GdYCu2O2S2 (space group P4mm) was studied in DFT-r2SCAN, where its mean combined spin moment of each Gd atom and the polarization it induces equals 7 μB. Within DFT-r2SCAN, BaZrWO6 (space group P-31c) is found to have an energy above hull (E_hull) of 91 meV atom⁻¹, a cohesive energy of the solid of 6.71 eV/atom, a crystal density of 5.90 g/cm³ and a ΔHf (incl. SOC) of -3.068 eV/atom.